{"formula": "damaraite (Pb3O2(OH)Cl)", "xc": "hybrid DFT (HSE06)", "calculated bandgap energy [eV]": 3.06}
{"formula": "MgAl2(AsO4)2(OH)2·8H2O", "sg": "P-1", "xc": "hybrid DFT (HSE06)", "calculated bandgap energy [eV]": 6.30}
{"formula": "YRhTe", "sg": "F-43m", "xc": "hybrid DFT (HSE06)", "calculated bandgap energy [eV]": 0.89}
{"formula": "AgAl5", "sg": "P4/mmm", "xc": "DFT (r2SCAN)", "calculated bandgap energy [eV]": 0.00}